Simulation summary

r2SCAN on r2SCAN+rVV10 geometries predicts that intact adsorbed TaF5 on α-cristobalite SiO2(101) with 4.9 single silanols per nm² (coverage 0.61 per nm²) has a shift of the vacuum level by the adsorbate (relative to the adsorbate-free surface) of 0.28 eV.